Computed values

* gas-phase reaction Ge(NEt2)4 → Ge(NEt2)3 + NEt2: r2SCAN-D4//PBE0-D3(BJ) (remark: not checked against measurements) bond dissociation enthalpy, ΔH_298 259.6 kJ mol⁻¹
* In-Zn-O in the amorphous phase (In:Zn at. ratio 5:1), In atom (with a share of the trapped electrons; neighbours O at 2.05, 2.24, 2.27 and 2.31 Å; nearest metal In at 3.12 Å; 1.84 Å from the defect) at an O vacancy (charge 0; the missing O was bonded to 3 In and 1 Zn; nearest metals In at 1.8 Å, Zn at 2.4 Å, In at 2.6 Å, In at 2.7 Å and In at 3.0 Å): LAK ΔSCF on r2SCAN geometries (remark: not checked against measurements; a learned potential made the glass; it may ionize in a larger cell) indium 3d core-level binding energy minus its mean value in the film without defects -0.52 eV
* reaction Me-amd* → CH3NC(CH2)NCH3* + H* on Si-terminated MnP-type RhSi(011) (axes b < a < c), Me-amd: N,N'-dimethylacetamidinate: harmonic transition-state theory on optB88-vdW//rev-vdW-DF2 (remark: the same calculation in rev-vdW-DF2 missed its lab check on barriers) 200 °C forward rate constant, log10(k/s⁻¹) 1.4, 300 °C forward rate constant, log10(k/s⁻¹) 3.4, 400 °C forward rate constant, log10(k/s⁻¹) 4.7, base-10 logarithm of the per-site reverse rate constant in s⁻¹ at 300 °C and unit coverages 8.2
* S diffusion along the Σ9 (221)[1-10] STGB in fcc Cu: DFT-r2SCAN (remark: this method missed its lab check) segregation energy from the energetically most favorable site in bulk copper (negative if exothermic) -0.75 eV
* RuO(PhEt) adsorbed on Ru(0001), PhEt: ethylbenzene: RPBE//rev-vdW-DF2 (remark: the same calculation in rev-vdW-DF2 missed its lab check) formation energy relative to Ru(s), CH4(g), H2O(g) and H2(g) 9.16 eV
* polar orthorhombic (Pca21) Hf0.5Zr0.5O2 with Y on 12.5% of the cation sites and compensating vacancies on 3.12% of the O sites, (111) film at -2% biaxial strain, one quasi-random Hf14Zr14Y4O62 cell: r2SCAN+rVV10 effective coordination number (ECN) of O 3.4, mean bond length around O 2.135 Å
* reaction Al(N(CH3)2)2(CH3)* → Al(N(CH3)2)2* + CH3* on Al-terminated Al3Ta(110): RPBE//rev-vdW-DF2 (remark: this method puts whole depositions too far uphill) reaction energy relative to isolated adsorbed species, without coadsorbate interactions 0.38 eV
* gaseous IrO2H⁺, cation of: hydridodioxoiridium: ωB97M-V//ωB97X-D3(BJ) GS spin multiplicity 2
* gaseous Mo(CO)3(CNMe), name: tricarbonyl(methyl isocyanide)molybdenum: r2SCAN-D4//ωB97X-D3(BJ) vertical ionization potential 7.55 eV
* amorphous HfO2/amorphous SiO2 heterostructure, Si atom (bonded to 4 O at 1.59 to 1.71 Å; 2.3 Å from the defect's centre; 1.8 Å into the amorphous SiO2 from the interface) at interstitial H (charge +1; 2.3 Å into the amorphous SiO2 from the interface) in a stack: PBEsol ΔSCF on HSE06 geometries (remark: atoms' shifts narrowly missed their lab check; one small model of the interface; includes a wider rearrangement of the stack; atoms move off their sites; the frozen core made Si's shifts 12% too large in test molecules) Si 2p BE shift (reference: mean peak position inside the amorphous SiO2, defect absent) 0.34 eV, ΔE_init(Si 2p) relative to the mean binding energy inside defect-free a-SiO2 0.56 eV, core-hole relaxation contribution to the Si 2p chemical shift vs. the defect-free a-SiO2 interior average -0.22 eV
* gaseous GeH2(NMe2), name: (dimethylamido)dihydridogermanium: r2SCAN-D4//ωB97X-D3(BJ) (remark: not checked against measurements) vertical ionization potential 7.19 eV, adiabatic IE 6.57 eV, vertical EA 0.64 eV, adiabatic electron affinity 1.42 eV, negative-ion vertical detachment energy 2.29 eV
* otherwise clean Si(001)-2×1, reaction H* + H* → H2(g) (recombinative desorption) at facing atoms of two dimer rows (Ge-H and Ge-H), 2.36 nm² cell: r2SCAN+rVV10 (remark: this method missed its lab check on barriers; a bare dimer is flat rather than buckled in some state; a state with two lone dangling bonds may have a lower, spin-polarized form) Ea 1.97 eV, ΔE‡_rev (adsorbed products) 0.36 eV
* amorphous In-Ga oxide (In:Ga = 3:1), O atom (bonded to 2 In and 1 Ga at 1.83 to 2.17 Å) (the higher in coupling of 2 such), defect-free, quenched sample 2: DFT-r2SCAN (remark: such values missed their lab check; a learned potential made the glass) ¹⁷O quadrupolar coupling constant C_Q 5.55 MHz, quadrupole asymmetry parameter η 0.24
* cubic diamond (carbon), Cl on a lattice site (ClC): G0W0@r2SCAN + r2SCAN relaxation energies (remark: the host's gap may be too narrow; not converged with the cell's size; not checked against measurements) (+/0) CTL above the VBM 2.94 eV
* amorphous phase of In-Ga-Zn-O with 5:1:6 cation stoichiometry, O atom (bonded to 3 In and 1 Zn; 3.74 Å from the defect) at an O vacancy holding one H (charge +1; as H on metal; the missing O was bonded to 3 In; nearest metals In at 2.1 Å, In at 2.3 Å, In at 2.6 Å, In at 2.9 Å and In at 3.3 Å): DFT-r2SCAN (remark: not checked against measurements; a learned potential made the glass; without the cell's charged background, about 0.2 eV higher per unit of positive charge; with the core hole its sign may differ) O 1s binding energy shift without final-state effects, relative to the O average in the defect-free film 0.78 eV, change in the atom's initial-state O 1s binding energy on introducing the defect 0.04 eV
* Cl dopant at the O site of amorphous In-Zn-O with cation ratio In:Zn = 2:1, avg. over sites: DFT-r2SCAN (remark: a learned potential made the glass; not checked against measurements; the sites that gave a value needn't be typical) energy of the oxygen vacancy filling reaction with half a molecule of Cl2 (defect charge 0 unfilled and +1 filled, Fermi level at the conduction band minimum, negative if favoured) -2.51 eV